With PBEsol+SOC, we obtain for CoMnS3 [P2_1/m, No. 11] a net spin moment of 0.46 Bohr magnetons per atom. Calculations on double perovskite Ca2CoTeO6 (AFM, alternating (001) planes) with PBEsol yield a net spin moment of 0.00 Bohr magnetons per atom. With vdW-DF, we obtain for Co4RuNi [P-6m2, No. 187] a net spin moment of 1.07 Bohr magnetons per atom. Calculations on TiNb3SSe7 [Pm, No. 6] with r²SCAN+D3(BJ) (remark: doubtful: a missing or small moment may come from starting with too little spin, or none) yield a net spin moment of 0.09 Bohr magnetons per atom.